Calculated properties

According to DFT-PBEsol, Sc₈C₂N₃ (C2/m, #12) has a magnetic moment of 0.00 μB per atom.
According to DFT-HSE06, NaInSi₂O₆ (C2/c, #15) has a calculated least direct gap of 5.81 eV.
At the phonons at Γ and the response to a field (r2SCAN) level, Ca6Sn2NF (Fm-3m) (temperature: 600, bands: hse06, carriers: holes, doping: 19) shows a static permittivity, as AMSET was given it of 28.5 and a polar phonon's effective energy of 25 meV.
According to anisotropic Eliashberg theory in PBEsol, Sn₄SbTe₃ (I4/mmm, #139) has a superconducting temperature by anisotropic Eliashberg theory of 1.5 K.
At the r2SCAN's bands fitted to HSE06's (with spin-orbit coupling) level, Zn2GeS4 (I-4) (temperature: 300, bands: hse06, carriers: electrons, doping: 19) shows a band gap of the bands used, in HSE06 with spin-orbit coupling of 3.08 eV.
According to DFT-HSE06, Na₃MoN₃ (Cc, #9) has a volume of 15.1 Å³ per atom.
At the rev-vdW-DF2 level, hexagonal osmium diboride shows a density of 12.90 g/cm³, an energy above competing phases of 7 meV/atom and a states at Fermi level of 0.35 per eV per atom. Measurements on OsB2 (orthorhombic, Pmmn) find a density of 12.83 g/cm³ (theoretical density from lattice).
According to Boltzmann equation in r2SCAN+U, ZrVO₄ (P2/c, #13) has a share of the lattice thermal conductivity that is tunnelling between modes at 300 K by the Boltzmann equation in r2SCAN+U of 5.77 %.
According to DFT-HSE06, MgCdZn₂Te₄ (I-42m, #121) has a calculated band gap of 2.24 eV.
According to DFT-r2SCAN, KNa₂Sb (Fm-3m, #225) has a lattice thermal conductivity in its best direction at 300 K by the Boltzmann equation in r2SCAN of 1.25 W/(m K).
According to DFT-r2SCAN, GaAlO₃ (R-3, #148) has an electronic permittivity by r2SCAN of 3.50.
At the DFT-r2SCAN level, the (0001) surface of LiBC (P63/mmc) (remark: may be polar) shows a surface energy of 2.09 J/m².
At the r2SCAN+rVV10 level, Be₅Te₃Se₂ (C2, #5) (temperature: 300) shows a lattice thermal conductivity along c at 300 K by the Boltzmann equation in r2SCAN of 39.84 W/(m K).
At the DFT-r2SCAN level, Hf₃InN(011) (Cmcm, #63) shows a surface energy of 1.83 J/m².
According to DFT-r2SCAN, Fe₂CuGe₂(001) (Pnma, #62) has a work function of 4.79 eV.
At the DFT-r2SCAN level, Zr₄Al₂S (C2/m, #12) shows a resistivity at 300 K of a square wire 8 nm wide in r2SCAN, with any correction for spin-orbit coupling of 37.2 μΩ cm, a Drude lifetime of the electrons at 300 K in r2SCAN, with any correction for spin-orbit coupling of 9.4 fs, a phonon-limited resistivity at 77 K by Ziman's formula of 6.86 μΩ cm, a plasma energy in r2SCAN, with any correction for spin-orbit coupling of 3.48 eV, a rise of the phonon-limited resistivity with temperature at 300 K in r2SCAN, with any correction for spin-orbit coupling of 0.366 % per K and a ratio of the highest to the lowest resistivity by direction in r2SCAN, with any correction for spin-orbit coupling of 2.13.
According to DFT-r2SCAN, ZrMoAl₆(112) (P4/mmm, #123) has a surface energy of 1.55 J/m².
According to DFT-r2SCAN, Sr₃CdO₄ (Cmmm, #65) has a magnetic moment of 0.00 μB per atom.
At the DFT-r2SCAN level, Co₂Ge₃(100) (C2/c, #15) shows a work function of 4.57 eV.
According to DFT-r2SCAN, Ti₃AlO (Pm-3m, #221) (remark: the magnetic order is undecided) has a largest atomic moment of 0.28 μB, a magnetisation of 0.24 T, a size of the spin polarisation at Fermi level of 31 % and a lead of parallel spins over the best other order of 2 meV per magnetic atom.
At the optB86b-vdW level, Ac2C2I (C2/c) shows a density of 7.81 g/cm³, an energy above competing phases of -73 meV/atom and a states at Fermi level of 0.38 per eV per atom.
At the HSE06 with spin-orbit coupling where it matters, at 300 K level, Ga₂SiS (I-42d, #122) shows a density-of-states mass of the holes in HSE06 of 2.42 mₑ.
At the DFT-HSE06 level, CdAlON (Pmc21) shows a calculated least direct gap of 2.73 eV.
According to r2SCANh, NdBiO2Cl2 (P4mm) has a static dielectric constant of 25.1.
At the DFT-r2SCAN level, 6H-Ba₃SrTa₂O₉(10-11) (remark: perhaps lowered by a distortion) shows a surface energy of 1.00 J/m².
At the DFT-r2SCAN level, Sr₃Nb₄O₁₂ (Im-3m, #229) shows a shear modulus of 102 GPa and a Young's modulus of 255 GPa.
At the DFT-r2SCAN level, Sc2InS (R-3m) shows a phonon-limited resistivity at 300 K along the best direction in r2SCAN, with any correction for spin-orbit coupling of 25.13 μΩ cm.
According to DFT-r2SCAN, Ag₂CdSiS₄ (Pna2₁, #33) has a volume of 22.3 Å³ per atom.
At the r2SCAN's bands fitted to HSE06's (with spin-orbit coupling) level, AgCd₂AlSe₂S₂ (Cm, #8) shows a band gap of the bands used, in HSE06 with spin-orbit coupling of 1.54 eV.
According to DFT-r2SCAN, CaNbO₄(111) (P2₁/c, #14) has a surface energy of 0.81 J/m².
According to DFT-r2SCAN, Sr₂Au₃Bi(011) (Pmmn, #59) has a work function of 3.65 eV.
According to DFT-r2SCAN, BaSr₂Mn₂Si₄O₁₄ (C2, #5) has a density of 4.29 g/cm³, an energy above competing phases of -4 meV/atom and a cohesive energy of 6.06 eV/atom.